DFT results

orthorhombic CsO2RbZn (Ima2, no. 46), O interstitial (O_i) / r2SCAN / binding energy of a single interstitial O atom 0.36 eV / lattice volume expansion due to a single oxygen interstitial 25.4 Å^3 / change in total magnetic moment of the cell on adding one O atom 0.00 μB
tetragonal Nb3Ru (P4/mmm, no. 123), O interstitial (O_i) / r2SCAN / binding energy of a single interstitial O atom 2.53 eV / lattice volume expansion due to a single oxygen interstitial 7.4 Å^3 / change in total magnetic moment of the cell on adding one O atom 0.00 μB
tetragonal Ir2Zr (I41/amd, no. 141), O interstitial (O_i) / r2SCAN / binding energy of a single interstitial O atom 1.73 eV / lattice volume expansion due to a single oxygen interstitial 7.9 Å^3 / change in total magnetic moment of the cell on adding one O atom 0.00 μB
trigonal Cu2InLuO4 (P-3m1, no. 164), O interstitial (O_i) / PBEsol / binding energy of a single interstitial O atom 0.76 eV / lattice volume expansion due to a single oxygen interstitial -0.9 Å^3 / change in total magnetic moment of the cell on adding one O atom 2 μB / unsigned volume change induced by one extra oxygen atom 0.9 Å^3
monoclinic O6PaSr2Y (P21/c, no. 14), O interstitial (O_i) / r2SCAN / binding energy of a single interstitial O atom -0.39 eV / lattice volume expansion due to a single oxygen interstitial 6.7 Å^3 / change in total magnetic moment of the cell on adding one O atom 0.00 μB
delafossite CuLaO2 (R-3m, no. 166), O interstitial (O_i) / r2SCAN / binding energy of a single interstitial O atom 0.86 eV / lattice volume expansion due to a single oxygen interstitial 1.3 Å^3 / change in total magnetic moment of the cell on adding one O atom 2 μB / unsigned volume change induced by one extra oxygen atom 1.3 Å^3
monoclinic GdO4Rb5 (P21/m, no. 11), O interstitial (O_i) / r2SCAN / binding energy of a single interstitial O atom 0.76 eV / lattice volume expansion due to a single oxygen interstitial 19.2 Å^3 / change in total magnetic moment of the cell on adding one O atom 0.00 μB
ThNb6Sn6 (P6/mmm), interstitial O / r2SCAN / binding energy of a single interstitial O atom 2.46 eV / lattice volume expansion due to a single oxygen interstitial 10.3 Å^3 / change in total magnetic moment of the cell on adding one O atom 0.00 μB